Relaxed structures from a DFT study of the reaction O-H* + O-La(OH)2* → (O)2La(OH)* + H2O (condensation; following O-H* + LaCp3 → O-La(C5H5)2* + CpH and then O-La(C5H5)2* + H2O → O-La(C5H5)(OH)* + CpH and then O-La(C5H5)(OH)* + H2O → O-La(OH)2* + CpH; the grafted La is bonded to two O and three OH of the surface) on amorphous SiO2 with 4.1 OH per nm²

They can include metastable forms, forms that only their symmetry keeps from distorting, and reference structures, such as a clean host or a free molecule. Many lattices were held, and may come from another functional. Learned potentials proposed many of the starting structures, and made any amorphous part.

A slab (13 H, 1 La, 62 O and 29 Si atoms), relaxed in r2SCAN+rVV10 with the first 34 atoms held:
105
Lattice="12.0481 0 0 -0.1842 12.0409 0 0 0 25" pbc="T T F"
H 6.495 8.504 6
H 1.397 2.37 6.221
H 5.891 4.253 6.189
H 11.44 11.547 6.236
O 0.269 11.59 6.618
O 0.771 2.226 6.933
O 8.161 3.645 7.092
H 10.634 4.226 7.212
Si 6.606 3.958 7.436
Si 6.571 8.685 7.449
Si 0.771 0.764 7.654
O 7.192 10.182 7.744
H 2.94 4.14 7.884
Si 9.444 3.98 8.027
O 5.941 2.668 8.148
O 7.549 7.546 8.092
O 5.076 8.57 8.086
O 2.237 0.405 8.21
O 6.488 5.182 8.481
O 9.145 0.083 8.704
O 11.695 0.874 8.784
O 9.067 5.368 8.81
O 3.884 10.753 8.875
O 9.703 2.679 8.951
Si 7.654 6.183 8.968
Si 7.948 10.878 9
Si 3.326 0.06 9.346
Si 10.2 1.178 9.301
Si 4.285 9.267 9.312
O 8.806 9.659 9.647
O 2.968 8.441 9.835
O 6.863 11.426 10.101
O 5.329 9.28 10.562
O 2.308 11.819 10.685
Si 3.012 4.296 9.332
O 3 5.891 9.477
O 4.47 1.163 9.658
Si 5.359 2.515 9.662
O 4.384 3.749 9.991
O 1.806 3.584 10.151
O 7.308 6.465 10.516
Si 2.849 7.026 10.586
O 6.538 2.605 10.783
O 10.349 1.104 10.9
Si 9.181 9.472 11.219
O 1.411 6.802 11.309
O 10.658 10.023 11.492
O 11.734 3.296 11.556
O 4.135 7.037 11.589
Si 1.305 3.317 11.674
O 9.008 7.964 11.743
Si 7.093 11.501 11.707
O 9.037 3.179 11.758
Si 10.456 2.378 11.908
Si 4.98 8.398 11.924
Si 7.608 2.437 11.986
Si 7.674 7.06 11.967
Si 2.002 0.288 12.135
O 7.971 0.861 12.067
O 8.142 10.344 12.111
O 1.957 1.921 12.219
O 0.314 11.817 12.354
O 6.415 7.949 12.527
O 1.729 4.575 12.64
O 5.841 11.361 12.72
Si 1.189 6.114 12.77
Si 11.425 10.593 12.792
O 4.011 9.259 12.887
O 7.988 5.907 13.026
O 0.267 9.347 13.299
O 2.743 11.615 13.26
O 10.746 1.799 13.375
O 11.734 6.088 13.385
O 7.058 2.786 13.472
O 1.95 7.176 13.757
O 10.36 11.216 13.879
Si 3.369 10.288 13.967
H 7.828 10.139 14.197
Si 1.142 8.478 14.358
Si 5.947 11.329 14.377
Si 10.321 0.687 14.458
Si 8.601 5.596 14.5
O 9.313 4.196 14.663
Si 7.382 1.924 14.825
O 8.802 1.105 14.89
Si 11.267 6.503 14.914
O 9.677 6.793 14.876
O 2.276 9.503 14.884
O 7.165 10.384 14.854
O 4.552 10.759 14.947
O 6.246 0.789 14.951
O 0.049 7.844 15.374
O 7.365 5.604 15.595
H 6.793 6.373 15.665
O 11.183 0.936 15.804
H 11.957 1.638 15.811
H 0.197 4.568 15.872
H 7.119 3.803 16.031
O 11.594 5.333 15.994
O 0.466 2.991 16.105
O 7.371 2.865 16.152
H 1.282 2.894 16.603
La 10.117 3.263 16.6
O 9.668 3.822 18.591
H 9.347 4.18 19.419

A slab (13 H, 1 La, 62 O and 29 Si atoms), relaxed in r2SCAN+rVV10 with the first 34 atoms held:
105
Lattice="12.0481 0 0 -0.1842 12.0409 0 0 0 25" pbc="T T F"
H 6.495 8.504 6
H 1.397 2.37 6.221
H 5.891 4.253 6.189
H 11.44 11.547 6.236
O 0.269 11.59 6.618
O 0.771 2.226 6.933
O 8.161 3.645 7.092
H 10.634 4.226 7.212
Si 6.606 3.958 7.436
Si 6.571 8.685 7.449
Si 0.771 0.764 7.654
O 7.192 10.182 7.744
H 2.94 4.14 7.884
Si 9.444 3.98 8.027
O 5.941 2.668 8.148
O 7.549 7.546 8.092
O 5.076 8.57 8.086
O 2.237 0.405 8.21
O 6.488 5.182 8.481
O 9.145 0.083 8.704
O 11.695 0.874 8.784
O 9.067 5.368 8.81
O 3.884 10.753 8.875
O 9.703 2.679 8.951
Si 7.654 6.183 8.968
Si 7.948 10.878 9
Si 3.326 0.06 9.346
Si 10.2 1.178 9.301
Si 4.285 9.267 9.312
O 8.806 9.659 9.647
O 2.968 8.441 9.835
O 6.863 11.426 10.101
O 5.329 9.28 10.562
O 2.308 11.819 10.685
Si 3.006 4.311 9.333
O 3.029 5.906 9.469
O 4.471 1.164 9.663
Si 5.359 2.521 9.666
O 4.365 3.742 9.989
O 1.788 3.648 10.185
O 7.31 6.472 10.516
Si 2.868 7.027 10.591
O 6.519 2.661 10.801
O 10.368 1.097 10.897
Si 9.196 9.477 11.214
O 1.442 6.766 11.323
O 10.695 9.996 11.432
O 11.727 3.276 11.612
O 4.14 7.05 11.607
Si 1.29 3.33 11.693
O 9.014 7.969 11.745
Si 7.115 11.504 11.709
O 9.052 3.18 11.755
Si 10.446 2.342 11.94
Si 4.989 8.414 11.931
O 7.982 0.882 11.96
Si 7.617 2.447 11.977
Si 7.678 7.072 11.967
Si 2.007 0.304 12.124
O 8.186 10.371 12.11
O 1.973 1.943 12.236
O 0.314 11.848 12.31
O 6.421 7.961 12.527
O 1.689 4.561 12.726
Si 11.496 10.557 12.712
Si 1.187 6.131 12.796
O 5.894 11.389 12.769
O 4.017 9.292 12.879
O 7.977 5.91 13.024
O 0.437 9.343 13.112
O 2.741 11.652 13.265
O 10.717 1.727 13.401
O 11.717 6.173 13.364
O 7.123 2.731 13.5
O 1.961 7.165 13.8
O 10.471 11.084 13.865
Si 3.376 10.32 13.962
Si 1.174 8.522 14.303
Si 8.684 5.57 14.447
Si 5.953 11.332 14.431
Si 10.336 0.535 14.467
O 9.556 4.254 14.486
H 7.94 10.307 14.542
O 8.721 0.75 14.628
H 1.464 3.527 14.666
Si 7.485 1.79 14.798
Si 11.251 6.639 14.878
O 9.65 6.849 14.859
O 2.284 9.537 14.879
O 7.066 10.285 14.944
O 6.232 0.797 15.021
H 1.169 2.034 14.989
O 4.534 10.787 14.96
O 0.996 2.939 15.275
O -0.019 8.024 15.279
O 7.502 5.393 15.586
H 6.823 6.067 15.671
O 11.064 0.906 15.818
O 11.778 5.5 15.912
H 7.511 3.652 16.035
O 7.814 2.719 16.098
La 10.632 3.161 16.159
H 11.51 5.464 16.883
O 10.814 4.442 17.986
H 10.836 4.65 18.921

A slab (13 H, 1 La, 62 O and 29 Si atoms), relaxed in r2SCAN+rVV10 with the first 34 atoms held:
105
Lattice="12.0481 0 0 -0.1842 12.0409 0 0 0 25" pbc="T T F"
H 6.495 8.504 6
H 1.397 2.37 6.221
H 5.891 4.253 6.189
H 11.44 11.547 6.236
O 0.269 11.59 6.618
O 0.771 2.226 6.933
O 8.161 3.645 7.092
H 10.634 4.226 7.212
Si 6.606 3.958 7.436
Si 6.571 8.685 7.449
Si 0.771 0.764 7.654
O 7.192 10.182 7.744
H 2.94 4.14 7.884
Si 9.444 3.98 8.027
O 5.941 2.668 8.148
O 7.549 7.546 8.092
O 5.076 8.57 8.086
O 2.237 0.405 8.21
O 6.488 5.182 8.481
O 9.145 0.083 8.704
O 11.695 0.874 8.784
O 9.067 5.368 8.81
O 3.884 10.753 8.875
O 9.703 2.679 8.951
Si 7.654 6.183 8.968
Si 7.948 10.878 9
Si 3.326 0.06 9.346
Si 10.2 1.178 9.301
Si 4.285 9.267 9.312
O 8.806 9.659 9.647
O 2.968 8.441 9.835
O 6.863 11.426 10.101
O 5.329 9.28 10.562
O 2.308 11.819 10.685
Si 3.011 4.311 9.331
O 3.033 5.906 9.463
O 4.47 1.165 9.662
Si 5.359 2.52 9.666
O 4.37 3.743 9.989
O 1.795 3.637 10.177
O 7.3 6.472 10.512
Si 2.867 7.025 10.588
O 6.518 2.651 10.803
O 10.373 1.102 10.897
Si 9.192 9.474 11.217
O 1.441 6.753 11.314
O 10.687 9.993 11.457
O 11.729 3.288 11.598
O 4.14 7.049 11.603
O 9.047 3.185 11.741
Si 1.294 3.327 11.685
O 9.007 7.965 11.737
Si 7.114 11.507 11.709
Si 10.446 2.358 11.926
Si 4.984 8.414 11.93
O 7.991 0.881 11.964
Si 7.618 2.444 11.977
Si 7.668 7.075 11.961
Si 2.001 0.294 12.126
O 8.177 10.367 12.111
O 1.958 1.933 12.236
O 0.312 11.826 12.317
O 6.418 7.967 12.526
O 1.711 4.552 12.718
Si 11.487 10.546 12.741
Si 1.195 6.124 12.794
O 5.89 11.403 12.765
O 4.018 9.296 12.879
O 7.956 5.911 13.017
O 0.399 9.322 13.171
O 2.733 11.645 13.269
O 10.719 1.758 13.396
O 11.74 6.149 13.379
O 7.123 2.729 13.5
O 1.988 7.163 13.778
O 10.47 11.11 13.888
Si 3.37 10.312 13.966
Si 1.175 8.487 14.33
O 9.514 4.234 14.439
Si 8.694 5.591 14.426
Si 5.948 11.34 14.426
Si 10.35 0.567 14.471
H 7.924 10.287 14.5
H 1.508 3.578 14.599
O 8.74 0.778 14.657
Si 7.491 1.804 14.808
O 9.683 6.841 14.818
H 1.27 2.076 14.929
Si 11.286 6.548 14.939
O 2.287 9.52 14.884
O 7.064 10.29 14.932
O 6.243 0.801 15.026
O 4.529 10.798 14.957
O 1.068 2.975 15.216
O 0.039 7.937 15.336
O 7.537 5.417 15.598
O 11.111 0.984 15.795
H 6.913 6.132 15.751
La 10.714 3.25 16.035
H 7.504 3.679 16.022
O 11.659 5.404 15.978
O 7.8 2.745 16.105
H 11.611 5.121 17.688
O 11.276 4.404 18.288
H 11.874 4.327 19.036

A slab (11 H, 1 La, 61 O and 29 Si atoms), relaxed in r2SCAN+rVV10 with the first 34 atoms held:
102
Lattice="12.0481 0 0 -0.1842 12.0409 0 0 0 25" pbc="T T F"
H 6.495 8.504 6
H 1.397 2.37 6.221
H 5.891 4.253 6.189
H 11.44 11.547 6.236
O 0.269 11.59 6.618
O 0.771 2.226 6.933
O 8.161 3.645 7.092
H 10.634 4.226 7.212
Si 6.606 3.958 7.436
Si 6.571 8.685 7.449
Si 0.771 0.764 7.654
O 7.192 10.182 7.744
H 2.94 4.14 7.884
Si 9.444 3.98 8.027
O 5.941 2.668 8.148
O 7.549 7.546 8.092
O 5.076 8.57 8.086
O 2.237 0.405 8.21
O 6.488 5.182 8.481
O 9.145 0.083 8.704
O 11.695 0.874 8.784
O 9.067 5.368 8.81
O 3.884 10.753 8.875
O 9.703 2.679 8.951
Si 7.654 6.183 8.968
Si 7.948 10.878 9
Si 3.326 0.06 9.346
Si 10.2 1.178 9.301
Si 4.285 9.267 9.312
O 8.806 9.659 9.647
O 2.968 8.441 9.835
O 6.863 11.426 10.101
O 5.329 9.28 10.562
O 2.308 11.819 10.685
Si 3.015 4.298 9.327
O 3.022 5.893 9.449
O 4.471 1.162 9.66
Si 5.358 2.516 9.661
O 4.383 3.747 9.992
O 1.808 3.585 10.147
O 7.33 6.423 10.536
Si 2.856 7.017 10.569
O 6.536 2.614 10.783
O 10.345 1.099 10.904
Si 9.184 9.468 11.221
O 1.412 6.777 11.261
O 11.731 3.281 11.542
O 10.657 10.026 11.516
O 4.143 7.023 11.57
Si 1.304 3.318 11.666
O 9.002 7.96 11.722
Si 7.096 11.496 11.703
O 9.031 3.187 11.784
Si 10.449 2.381 11.896
Si 4.97 8.391 11.912
O 7.97 0.862 12.041
Si 7.598 2.434 11.989
Si 7.666 7.061 11.983
Si 2.009 0.282 12.139
O 8.163 10.361 12.118
O 1.948 1.916 12.221
O 0.323 11.801 12.368
O 6.417 7.994 12.493
O 1.697 4.573 12.636
Si 1.164 6.123 12.735
O 5.845 11.35 12.718
Si 11.446 10.569 12.812
O 3.978 9.255 12.851
O 7.95 6.012 13.159
O 11.699 6.174 13.295
O 2.743 11.609 13.274
O 10.712 1.848 13.401
O 0.247 9.319 13.35
O 7.059 2.753 13.483
O 1.971 7.17 13.698
O 10.425 11.236 13.934
Si 3.351 10.255 13.959
H 7.884 10.222 14.202
Si 10.268 0.699 14.439
Si 1.153 8.42 14.373
Si 5.928 11.271 14.371
O 8.738 1.018 14.804
Si 7.326 1.863 14.832
Si 8.264 6.338 14.759
O 9.713 7.105 14.766
O 7.14 10.285 14.817
Si 11.212 6.501 14.859
O 2.265 9.482 14.885
O 4.547 10.687 14.941
O 6.205 0.724 14.968
H 7.082 8.24 15.182
O 7.127 7.298 15.387
O 0.128 7.736 15.41
O 8.365 4.98 15.586
O 11.333 5.186 15.742
O 11.038 1.072 15.849
H 7.482 3.826 15.864
H 11.845 0.614 16.101
O 7.385 2.829 16.112
La 10.004 3.606 16.571
O 10.164 3.645 18.671
H 10.209 3.914 19.59

A slab (11 H, 1 La, 61 O and 29 Si atoms), relaxed in r2SCAN+rVV10 with the first 34 atoms held:
102
Lattice="12.0481 0 0 -0.1842 12.0409 0 0 0 25" pbc="T T F"
H 6.495 8.504 6
H 1.397 2.37 6.221
H 5.891 4.253 6.189
H 11.44 11.547 6.236
O 0.269 11.59 6.618
O 0.771 2.226 6.933
O 8.161 3.645 7.092
H 10.634 4.226 7.212
Si 6.606 3.958 7.436
Si 6.571 8.685 7.449
Si 0.771 0.764 7.654
O 7.192 10.182 7.744
H 2.94 4.14 7.884
Si 9.444 3.98 8.027
O 5.941 2.668 8.148
O 7.549 7.546 8.092
O 5.076 8.57 8.086
O 2.237 0.405 8.21
O 6.488 5.182 8.481
O 9.145 0.083 8.704
O 11.695 0.874 8.784
O 9.067 5.368 8.81
O 3.884 10.753 8.875
O 9.703 2.679 8.951
Si 7.654 6.183 8.968
Si 7.948 10.878 9
Si 3.326 0.06 9.346
Si 10.2 1.178 9.301
Si 4.285 9.267 9.312
O 8.806 9.659 9.647
O 2.968 8.441 9.835
O 6.863 11.426 10.101
O 5.329 9.28 10.562
O 2.308 11.819 10.685
Si 3.004 4.297 9.331
O 2.99 5.892 9.479
O 4.471 1.165 9.659
Si 5.356 2.52 9.661
O 4.377 3.752 9.988
O 1.798 3.582 10.148
O 7.309 6.468 10.516
Si 2.848 7.027 10.589
O 6.534 2.633 10.78
O 10.346 1.094 10.898
Si 9.186 9.483 11.222
O 1.417 6.801 11.323
O 10.665 10.021 11.505
O 11.731 3.284 11.56
O 4.137 7.037 11.59
Si 1.301 3.308 11.67
O 9.007 7.973 11.743
Si 7.093 11.504 11.707
O 9.043 3.176 11.759
Si 10.455 2.359 11.917
Si 4.979 8.401 11.924
O 7.954 0.874 12.041
Si 7.606 2.449 11.977
Si 7.673 7.073 11.962
Si 2.007 0.285 12.138
O 8.155 10.362 12.114
O 1.96 1.918 12.219
O 0.325 11.802 12.352
O 6.413 7.953 12.527
O 1.726 4.564 12.643
O 5.85 11.362 12.734
Si 1.199 6.105 12.781
Si 11.446 10.578 12.804
O 4.009 9.259 12.888
O 7.987 5.922 13.026
O 0.29 9.32 13.287
O 2.753 11.616 13.262
O 10.753 1.773 13.376
O 11.74 6.086 13.394
O 7.058 2.793 13.471
O 1.96 7.158 13.777
O 10.419 11.19 13.927
Si 3.372 10.288 13.971
H 7.906 10.256 14.314
Si 1.159 8.47 14.363
Si 5.944 11.332 14.391
Si 10.364 0.666 14.505
Si 8.638 5.59 14.473
O 9.401 4.21 14.57
O 8.774 1.029 14.782
Si 7.399 1.89 14.793
Si 11.281 6.513 14.914
O 9.689 6.796 14.883
O 2.284 9.5 14.892
O 7.144 10.376 14.891
O 6.221 0.804 14.958
O 4.553 10.751 14.956
O 0.06 7.847 15.389
O 7.419 5.528 15.589
H 6.775 6.241 15.618
O 11.111 1.07 15.843
O 11.697 5.286 15.918
H 7.229 3.775 16.009
O 7.513 2.841 16.125
La 10.231 3.118 16.36
H 11.531 5.345 16.896
O 10.723 4.366 18.129
H 10.88 4.599 19.045

A slab (11 H, 1 La, 61 O and 29 Si atoms), relaxed in r2SCAN+rVV10 with the first 34 atoms held:
102
Lattice="12.0481 0 0 -0.1842 12.0409 0 0 0 25" pbc="T T F"
H 6.495 8.504 6
H 1.397 2.37 6.221
H 5.891 4.253 6.189
H 11.44 11.547 6.236
O 0.269 11.59 6.618
O 0.771 2.226 6.933
O 8.161 3.645 7.092
H 10.634 4.226 7.212
Si 6.606 3.958 7.436
Si 6.571 8.685 7.449
Si 0.771 0.764 7.654
O 7.192 10.182 7.744
H 2.94 4.14 7.884
Si 9.444 3.98 8.027
O 5.941 2.668 8.148
O 7.549 7.546 8.092
O 5.076 8.57 8.086
O 2.237 0.405 8.21
O 6.488 5.182 8.481
O 9.145 0.083 8.704
O 11.695 0.874 8.784
O 9.067 5.368 8.81
O 3.884 10.753 8.875
O 9.703 2.679 8.951
Si 7.654 6.183 8.968
Si 7.948 10.878 9
Si 3.326 0.06 9.346
Si 10.2 1.178 9.301
Si 4.285 9.267 9.312
O 8.806 9.659 9.647
O 2.968 8.441 9.835
O 6.863 11.426 10.101
O 5.329 9.28 10.562
O 2.308 11.819 10.685
Si 3.015 4.296 9.332
O 3.011 5.89 9.475
O 4.471 1.162 9.659
Si 5.362 2.513 9.663
O 4.387 3.746 9.993
O 1.808 3.578 10.147
O 7.295 6.473 10.51
Si 2.853 7.023 10.587
O 6.541 2.596 10.785
O 10.355 1.105 10.901
Si 9.178 9.465 11.218
O 1.421 6.79 11.308
O 10.657 10.012 11.49
O 11.736 3.295 11.563
O 4.142 7.038 11.587
Si 1.309 3.319 11.671
O 9.003 7.958 11.737
Si 7.095 11.502 11.708
O 9.037 3.174 11.767
Si 10.457 2.38 11.907
Si 4.979 8.401 11.924
Si 7.606 2.431 11.994
Si 7.664 7.062 11.962
Si 2 0.284 12.133
O 7.986 0.857 12.065
O 8.141 10.341 12.111
O 1.946 1.915 12.223
O 0.313 11.802 12.351
O 6.418 7.966 12.529
O 1.739 4.566 12.639
O 5.842 11.375 12.724
Si 1.193 6.109 12.776
Si 11.445 10.56 12.781
O 4.011 9.265 12.886
O 7.962 5.904 13.013
O 0.28 9.325 13.304
O 2.731 11.613 13.268
O 10.758 1.791 13.383
O 11.743 6.106 13.372
O 7.046 2.768 13.476
O 1.978 7.169 13.748
O 10.394 11.19 13.894
Si 3.364 10.284 13.97
H 7.723 10.017 14.145
Si 10.284 0.656 14.417
Si 1.149 8.442 14.37
Si 5.947 11.341 14.383
Si 8.607 5.609 14.479
O 9.271 4.179 14.604
O 9.696 6.785 14.831
O 7.177 10.399 14.842
O 8.812 1.113 14.884
Si 7.388 1.944 14.851
O 2.269 9.499 14.888
O 4.545 10.774 14.945
O 6.268 0.788 14.98
Si 11.293 6.433 14.951
O 0.067 7.811 15.388
O 7.389 5.622 15.597
H 6.85 6.408 15.715
O 11.174 0.924 15.79
O 11.61 5.234 15.938
H 11.852 0.289 16.035
H 7.18 3.826 16.053
O 7.389 2.878 16.17
La 10.365 3.425 16.445
O 9.825 3.7 18.475
H 9.407 4.009 19.28

A slab (11 H, 1 La, 61 O and 29 Si atoms), relaxed in r2SCAN+rVV10 with the first 34 atoms held:
102
Lattice="12.0481 0 0 -0.1842 12.0409 0 0 0 25" pbc="T T F"
H 6.495 8.504 6
H 1.397 2.37 6.221
H 5.891 4.253 6.189
H 11.44 11.547 6.236
O 0.269 11.59 6.618
O 0.771 2.226 6.933
O 8.161 3.645 7.092
H 10.634 4.226 7.212
Si 6.606 3.958 7.436
Si 6.571 8.685 7.449
Si 0.771 0.764 7.654
O 7.192 10.182 7.744
H 2.94 4.14 7.884
Si 9.444 3.98 8.027
O 5.941 2.668 8.148
O 7.549 7.546 8.092
O 5.076 8.57 8.086
O 2.237 0.405 8.21
O 6.488 5.182 8.481
O 9.145 0.083 8.704
O 11.695 0.874 8.784
O 9.067 5.368 8.81
O 3.884 10.753 8.875
O 9.703 2.679 8.951
Si 7.654 6.183 8.968
Si 7.948 10.878 9
Si 3.326 0.06 9.346
Si 10.2 1.178 9.301
Si 4.285 9.267 9.312
O 8.806 9.659 9.647
O 2.968 8.441 9.835
O 6.863 11.426 10.101
O 5.329 9.28 10.562
O 2.308 11.819 10.685
Si 3.004 4.297 9.331
O 2.991 5.892 9.479
O 4.471 1.165 9.66
Si 5.356 2.52 9.661
O 4.377 3.752 9.988
O 1.798 3.582 10.148
O 7.309 6.467 10.516
Si 2.849 7.027 10.589
O 6.533 2.633 10.78
O 10.346 1.093 10.898
Si 9.186 9.483 11.222
O 1.417 6.802 11.324
O 10.664 10.021 11.506
O 11.73 3.284 11.559
O 4.137 7.037 11.59
Si 1.3 3.308 11.669
O 9.008 7.973 11.742
Si 7.093 11.504 11.708
O 9.043 3.177 11.759
Si 10.455 2.359 11.916
Si 4.98 8.4 11.924
O 7.954 0.875 12.042
Si 7.606 2.449 11.977
Si 7.674 7.073 11.962
Si 2.007 0.284 12.138
O 8.154 10.362 12.114
O 1.959 1.917 12.219
O 0.325 11.8 12.353
O 6.414 7.952 12.528
O 1.725 4.563 12.643
O 5.85 11.361 12.735
Si 1.199 6.105 12.78
Si 11.444 10.577 12.806
O 4.01 9.259 12.888
O 7.99 5.921 13.026
O 0.285 9.318 13.291
O 2.754 11.616 13.262
O 10.752 1.772 13.375
O 11.739 6.086 13.393
O 7.059 2.794 13.471
O 1.959 7.158 13.777
O 10.417 11.191 13.928
Si 3.373 10.288 13.971
H 7.911 10.265 14.324
Si 1.158 8.469 14.365
Si 5.944 11.332 14.392
Si 10.363 0.667 14.505
Si 8.639 5.589 14.473
O 9.403 4.209 14.576
O 8.774 1.029 14.783
Si 7.398 1.89 14.793
Si 11.282 6.511 14.913
O 9.691 6.795 14.886
O 2.283 9.5 14.891
O 7.142 10.376 14.894
O 6.22 0.805 14.957
O 4.553 10.752 14.957
O 0.062 7.843 15.393
O 7.419 5.53 15.588
H 6.773 6.242 15.609
O 11.112 1.073 15.842
O 11.699 5.281 15.915
H 7.227 3.775 16.008
O 7.51 2.842 16.126
La 10.233 3.118 16.37
H 11.565 5.355 16.893
O 10.75 4.33 18.151
H 10.922 4.553 19.067

A slab (11 H, 1 La, 61 O and 29 Si atoms), relaxed in r2SCAN+rVV10 with the first 34 atoms held:
102
Lattice="12.0481 0 0 -0.1842 12.0409 0 0 0 25" pbc="T T F"
H 6.495 8.504 6
H 1.397 2.37 6.221
H 5.891 4.253 6.189
H 11.44 11.547 6.236
O 0.269 11.59 6.618
O 0.771 2.226 6.933
O 8.161 3.645 7.092
H 10.634 4.226 7.212
Si 6.606 3.958 7.436
Si 6.571 8.685 7.449
Si 0.771 0.764 7.654
O 7.192 10.182 7.744
H 2.94 4.14 7.884
Si 9.444 3.98 8.027
O 5.941 2.668 8.148
O 7.549 7.546 8.092
O 5.076 8.57 8.086
O 2.237 0.405 8.21
O 6.488 5.182 8.481
O 9.145 0.083 8.704
O 11.695 0.874 8.784
O 9.067 5.368 8.81
O 3.884 10.753 8.875
O 9.703 2.679 8.951
Si 7.654 6.183 8.968
Si 7.948 10.878 9
Si 3.326 0.06 9.346
Si 10.2 1.178 9.301
Si 4.285 9.267 9.312
O 8.806 9.659 9.647
O 2.968 8.441 9.835
O 6.863 11.426 10.101
O 5.329 9.28 10.562
O 2.308 11.819 10.685
Si 3.012 4.309 9.331
O 3.031 5.903 9.467
O 4.47 1.164 9.663
Si 5.36 2.519 9.665
O 4.37 3.743 9.99
O 1.795 3.629 10.172
O 7.298 6.475 10.511
Si 2.866 7.025 10.589
O 6.518 2.649 10.803
O 10.375 1.103 10.897
Si 9.192 9.476 11.218
O 1.441 6.756 11.316
O 10.685 9.993 11.468
O 11.73 3.292 11.597
O 4.14 7.051 11.604
O 9.045 3.186 11.739
Si 1.296 3.325 11.681
O 9.006 7.966 11.736
Si 7.114 11.507 11.71
Si 10.446 2.362 11.923
Si 4.983 8.416 11.931
O 7.994 0.88 11.966
Si 7.617 2.443 11.977
Si 7.665 7.079 11.959
Si 2.002 0.29 12.127
O 8.176 10.367 12.112
O 1.956 1.929 12.236
O 0.315 11.818 12.324
O 6.417 7.971 12.527
O 1.722 4.55 12.708
Si 1.202 6.121 12.795
Si 11.485 10.544 12.755
O 5.891 11.405 12.768
O 4.018 9.296 12.881
O 7.952 5.916 13.017
O 0.384 9.316 13.197
O 2.735 11.643 13.272
O 10.719 1.769 13.397
O 11.751 6.136 13.386
O 7.121 2.729 13.498
O 1.996 7.16 13.777
O 10.47 11.12 13.899
Si 3.371 10.31 13.971
Si 1.178 8.476 14.343
O 9.499 4.225 14.418
Si 8.695 5.594 14.42
Si 5.95 11.343 14.43
Si 10.351 0.58 14.476
H 7.932 10.305 14.509
H 1.542 3.567 14.573
O 8.741 0.784 14.657
Si 7.491 1.809 14.81
O 9.695 6.831 14.816
H 1.273 2.065 14.883
O 2.289 9.516 14.889
O 7.069 10.298 14.937
O 6.245 0.804 15.032
Si 11.296 6.525 14.951
O 4.532 10.797 14.961
O 1.081 2.965 15.177
O 0.055 7.907 15.353
O 7.546 5.425 15.6
H 6.915 6.136 15.74
O 11.114 1.015 15.793
La 10.742 3.295 15.989
H 7.502 3.687 16.014
O 11.638 5.357 15.975
O 7.802 2.756 16.103
